We ran DFT (LDA) on monoclinic ordered Cd0.5Hg0.5S in #8 (remark: doubtful: it includes the strain energy of another functional's geometry) and found that its energy of mixing from CdS and HgS in the P63mc structure is 2.848 meV/atom.